Al(Me-amd)(CH3)2(ads) → Al(CH3)2(ads) + Me-amd(ads) on NiAl(110) (Al/Ni-terminated), Me-amd: N,N'-dimethylacetamidinate
functional: harmonic transition-state theory on RPBE//rev-vdW-DF2
remark: the reactant is unbound in this method, so this means little
log10(kf/s⁻¹) at 200 °C: 10.4
log10(kf/s⁻¹) at 300 °C: 10.9
log10(kf/s⁻¹) at 400 °C: 11.3

Al–F bond cleavage in Al(CH3CH(CH2)CH3)2F* to give Al(CH3CH(CH2)CH3)2* and F* on the Al-terminated (110) surface of Al3Ti
functional: harmonic transition-state theory on optB88-vdW//rev-vdW-DF2
remark: the same calculation in rev-vdW-DF2 missed its lab check on barriers; only an estimate, as no saddle converged
log10(kf/s⁻¹) at 200 °C: 7.5
log10(kf/s⁻¹) at 300 °C: 8.5
log10(kf/s⁻¹) at 400 °C: 9.2
log₁₀(k_−1/s⁻¹), reverse step, per site with θ = 1 for each reacting adsorbate, T = 300 °C: 10.8
log10 of the reactive sticking probability at 300 °C: 0.0

OSiO(ads) → SiO(ads) + O(ads) on Al-terminated RuAl(100)
functional: harmonic transition-state theory on RPBE//rev-vdW-DF2
log10(kf/s⁻¹) at 200 °C: -2.6
log10(kf/s⁻¹) at 300 °C: 0.1
log10(kf/s⁻¹) at 400 °C: 1.9
log₁₀(k_−1/s⁻¹), reverse step, per site with θ = 1 for each reacting adsorbate, T = 300 °C: 8.4

SiH2Cl2(ads) → SiH2Cl(ads) + Cl(ads) on Si-terminated Mo5Si3(110)
functional: harmonic transition-state theory on RPBE//rev-vdW-DF2
remark: it probably has a faster way to split
log10(kf/s⁻¹) at 200 °C: 0.1
log10(kf/s⁻¹) at 300 °C: 2.3
log10(kf/s⁻¹) at 400 °C: 3.9
log₁₀(k_−1/s⁻¹), reverse step, per site with θ = 1 for each reacting adsorbate, T = 300 °C: -4.2
log10 of the reactive sticking probability at 300 °C: -10.4

dissociation of adsorbed CH3CCH into CH3CC* and H* on Al-terminated θ-CuAl2(001)
functional: harmonic transition-state theory on optB88-vdW//rev-vdW-DF2
remark: the same calculation in rev-vdW-DF2 missed its lab check on barriers
log10(kf/s⁻¹) at 200 °C: -1.3
log10(kf/s⁻¹) at 300 °C: 1.3
log10(kf/s⁻¹) at 400 °C: 3.2
log10 of the reactive sticking probability at 300 °C: 0.0

dissociation of adsorbed CH3CH2I into adsorbed CH2CH2I and H on Mo(110)
functional: harmonic transition-state theory on optB88-vdW//rev-vdW-DF2
remark: the same calculation in rev-vdW-DF2 missed its lab check on barriers; the path may rise further; only an estimate, as no saddle converged; further bonds break past the saddle
log10(kf/s⁻¹) at 200 °C: 9.4
log10(kf/s⁻¹) at 300 °C: 9.9
log10(kf/s⁻¹) at 400 °C: 10.2
log10 of the reactive sticking probability at 300 °C: 0.0

dissociation of adsorbed CoF into adsorbed Co and adsorbed F on Co/Si-terminated CoSi(100)
functional: harmonic transition-state theory on r2SCAN+rVV10//rev-vdW-DF2
remark: the same calculation in rev-vdW-DF2 missed its lab check on barriers; the energy of spin polarization is rev-vdW-DF2's; the saddle has no imaginary mode on a rigid slab; the slab's lower magnetic state isn't used
log10(kf/s⁻¹) at 200 °C: 5.3
log10(kf/s⁻¹) at 300 °C: 6.6
log10(kf/s⁻¹) at 400 °C: 7.6
log₁₀(k_−1/s⁻¹), reverse step, per site with θ = 1 for each reacting adsorbate, T = 300 °C: 7.4

dissociation of adsorbed CFCOH into adsorbed CFCO and H on Ru(0001)
functional: harmonic transition-state theory on r2SCAN+rVV10//rev-vdW-DF2
remark: the same calculation in rev-vdW-DF2 missed its lab check on barriers
log10(kf/s⁻¹) at 200 °C: 3.4
log10(kf/s⁻¹) at 300 °C: 5.1
log10(kf/s⁻¹) at 400 °C: 6.3
log₁₀(k_−1/s⁻¹), reverse step, per site with θ = 1 for each reacting adsorbate, T = 300 °C: 0.7
log10 of the reactive sticking probability at 300 °C: 0.0

reaction Ir(cod)(Cp)* → Ir(cod)* + (Cp)* on Ir(211), cod: 1,5-cyclooctadiene
functional: harmonic transition-state theory on r2SCAN+rVV10//rev-vdW-DF2
remark: the same calculation in rev-vdW-DF2 missed its lab check on barriers; the path may rise further; only an estimate, as no saddle converged
log10(kf/s⁻¹) at 200 °C: 6.3
log10(kf/s⁻¹) at 300 °C: 7.3
log10(kf/s⁻¹) at 400 °C: 8.1
log₁₀(k_−1/s⁻¹), reverse step, per site with θ = 1 for each reacting adsorbate, T = 300 °C: -28.2
log10 of the reactive sticking probability at 300 °C: 0.0

the reaction CH3CH(CH2)NCHCNC(CH2)CH2* → CH3CH(CH2)NCHCNCCH2* + CH2* on Ni-terminated δ-Ni2Si(100) (axes b < a < c)
functional: harmonic transition-state theory on rev-vdW-DF2
remark: this method missed its lab check on barriers
log10(kf/s⁻¹) at 200 °C: -1.0
log10(kf/s⁻¹) at 300 °C: 1.4
log10(kf/s⁻¹) at 400 °C: 3.0
log₁₀(k_−1/s⁻¹), reverse step, per site with θ = 1 for each reacting adsorbate, T = 300 °C: 8.5

SiH2Cl2(ads) → SiH2Cl(ads) + Cl(ads) on Si-terminated NbSi2(10-12)
functional: harmonic transition-state theory on RPBE//rev-vdW-DF2
log10(kf/s⁻¹) at 200 °C: 10.4
log10(kf/s⁻¹) at 300 °C: 10.7
log10(kf/s⁻¹) at 400 °C: 11.0
log₁₀(k_−1/s⁻¹), reverse step, per site with θ = 1 for each reacting adsorbate, T = 300 °C: 5.8
log10 of the reactive sticking probability at 300 °C: -6.1

dissociation of adsorbed SiH3Cl into adsorbed SiH2Cl and H on Ni/Si-terminated NiSi(111) at a preadsorbed Si coverage of 2.6 nm⁻², lateral cell area: 1.16 nm²
functional: harmonic transition-state theory on RPBE//rev-vdW-DF2
remark: the reactant is unbound in this method, so this means little
log10(kf/s⁻¹) at 200 °C: 6.4
log10(kf/s⁻¹) at 300 °C: 7.3
log10(kf/s⁻¹) at 400 °C: 7.9

CH3CH2C(ads) → CH3CHC(ads) + H(ads) on Si-terminated Mo3Si(110)
functional: harmonic transition-state theory on RPBE//rev-vdW-DF2
log10(kf/s⁻¹) at 200 °C: 6.5
log10(kf/s⁻¹) at 300 °C: 7.5
log10(kf/s⁻¹) at 400 °C: 8.2
log₁₀(k_−1/s⁻¹), reverse step, per site with θ = 1 for each reacting adsorbate, T = 300 °C: 10.9

dissociation of adsorbed NHN into adsorbed NH and N on Rh(211)
functional: harmonic transition-state theory on optB88-vdW//rev-vdW-DF2
remark: the same calculation in rev-vdW-DF2 missed its lab check on barriers
log10(kf/s⁻¹) at 200 °C: 8.6
log10(kf/s⁻¹) at 300 °C: 9.4
log10(kf/s⁻¹) at 400 °C: 10.0
log₁₀(k_−1/s⁻¹), reverse step, per site with θ = 1 for each reacting adsorbate, T = 300 °C: 0.8

dissociation of Al(Me-amd)Cl2* to Al(Me-amd)Cl* and Cl* on Al/Ir-terminated IrAl(110), Me-amd: N,N'-dimethylacetamidinate
functional: harmonic transition-state theory on optB88-vdW//rev-vdW-DF2
remark: the same calculation in rev-vdW-DF2 missed its lab check on barriers
log10(kf/s⁻¹) at 200 °C: 9.6
log10(kf/s⁻¹) at 300 °C: 10.3
log10(kf/s⁻¹) at 400 °C: 10.8
log₁₀(k_−1/s⁻¹), reverse step, per site with θ = 1 for each reacting adsorbate, T = 300 °C: 11.6
log10 of the reactive sticking probability at 300 °C: 0.0

reaction tmeda* + O* → CH3N(CH3)CH2CHN(CH3)CH3* + OH* on Co(0001), tmeda: tetramethylethylenediamine
functional: harmonic transition-state theory on RPBE//rev-vdW-DF2
remark: a lower path, on which other bonds change too, may exist
log10 of the forward rate constant in site⁻¹ s⁻¹ at 200 °C and unit coverages: -3.0
log10 of the forward rate constant in site⁻¹ s⁻¹ at 300 °C and unit coverages: -0.2
log10 of the forward rate constant in site⁻¹ s⁻¹ at 400 °C and unit coverages: 1.7
log₁₀(k_−1/s⁻¹), reverse step, per site with θ = 1 for each reacting adsorbate, T = 300 °C: 1.3

the reaction SiI3* → SiI2* + I* on Si-terminated TiSi(210) (axes b < c < a)
functional: harmonic transition-state theory on RPBE//rev-vdW-DF2
remark: an adsorbate has partly split; further bonds break past the saddle
log10(kf/s⁻¹) at 200 °C: 11.7
log10(kf/s⁻¹) at 300 °C: 11.8
log10(kf/s⁻¹) at 400 °C: 11.8

the reaction SiFI3* → SiI3* + F* on Si-terminated CoSi2(111)
functional: harmonic transition-state theory on r2SCAN+rVV10//rev-vdW-DF2
remark: the same calculation in rev-vdW-DF2 missed its lab check on barriers; a lower path, on which other bonds change too, may exist; only an estimate, as no saddle converged; further bonds break past the saddle
log10(kf/s⁻¹) at 200 °C: -1.1
log10(kf/s⁻¹) at 300 °C: 1.3
log10(kf/s⁻¹) at 400 °C: 3.0
log₁₀(k_−1/s⁻¹), reverse step, per site with θ = 1 for each reacting adsorbate, T = 300 °C: -7.1
log10 of the reactive sticking probability at 300 °C: -10.7

MoCl5(ads) → MoCl4(ads) + Cl(ads) on hexagonal MoSi2(10-11) (Si termination)
functional: harmonic transition-state theory on rev-vdW-DF2
remark: this method missed its lab check on barriers; the surface itself rearranges; it probably has a faster way to split
log10(kf/s⁻¹) at 200 °C: 10.5
log10(kf/s⁻¹) at 300 °C: 11.0
log10(kf/s⁻¹) at 400 °C: 11.3
log₁₀(k_−1/s⁻¹), reverse step, per site with θ = 1 for each reacting adsorbate, T = 300 °C: 5.0
log10 of the reactive sticking probability at 300 °C: 0.0

splitting of chemisorbed SiClF2 into adsorbed SiClF and a fluorine adatom on Si-terminated WSi2(112) with the tetragonal structure
functional: harmonic transition-state theory on RPBE//rev-vdW-DF2
remark: the surface itself rearranges
log10(kf/s⁻¹) at 200 °C: 5.6
log10(kf/s⁻¹) at 300 °C: 6.8
log10(kf/s⁻¹) at 400 °C: 7.6
log₁₀(k_−1/s⁻¹), reverse step, per site with θ = 1 for each reacting adsorbate, T = 300 °C: 7.0

reaction Al(C2H5)2(Cp)* → Al(C2H5)2* + (Cp)* on Al/Sc-terminated Al3Sc(111)
functional: harmonic transition-state theory on rev-vdW-DF2
remark: this method missed its lab check on barriers
log10(kf/s⁻¹) at 200 °C: 11.4
log10(kf/s⁻¹) at 300 °C: 11.8
log10(kf/s⁻¹) at 400 °C: 12.0
log₁₀(k_−1/s⁻¹), reverse step, per site with θ = 1 for each reacting adsorbate, T = 300 °C: 2.1
log10 of the reactive sticking probability at 300 °C: 0.0

the reaction CFCO* → CCO* + F* on Cu(111)
functional: harmonic transition-state theory on RPBE//rev-vdW-DF2
log10(kf/s⁻¹) at 200 °C: 10.7
log10(kf/s⁻¹) at 300 °C: 11.2
log10(kf/s⁻¹) at 400 °C: 11.6
log₁₀(k_−1/s⁻¹), reverse step, per site with θ = 1 for each reacting adsorbate, T = 300 °C: -2.0

Al(C2H5)2Cl dissociation into Al(C2H5)Cl and C2H5 on the Al-terminated (110) surface of γ-TiAl
functional: harmonic transition-state theory on rev-vdW-DF2
remark: this method missed its lab check on barriers
log10(kf/s⁻¹) at 200 °C: 11.9
log10(kf/s⁻¹) at 300 °C: 12.1
log10(kf/s⁻¹) at 400 °C: 12.1
log₁₀(k_−1/s⁻¹), reverse step, per site with θ = 1 for each reacting adsorbate, T = 300 °C: 10.8
log10 of the reactive sticking probability at 300 °C: 0.0

CH3F(ads) → CH3(ads) + F(ads) on Si-terminated TaSi2(10-12)
functional: harmonic transition-state theory on optB88-vdW//rev-vdW-DF2
remark: the same calculation in rev-vdW-DF2 missed its lab check on barriers
log10(kf/s⁻¹) at 200 °C: 5.1
log10(kf/s⁻¹) at 300 °C: 6.3
log10(kf/s⁻¹) at 400 °C: 7.2
log₁₀(k_−1/s⁻¹), reverse step, per site with θ = 1 for each reacting adsorbate, T = 300 °C: -9.9
log10 of the reactive sticking probability at 300 °C: -5.5